First-principles data

Crystal & Space group & Case & Theory & CBM depth below vacuum [eV] \\
\hline
monoclinic CrSrBaO$_4$(010) slab & P2$_1$/m & 11.5 Å film & HSE & 1.71 \\
RbKS & Pnma & (010) surface, 9.9 Å film & r²SCAN & 1.02 \\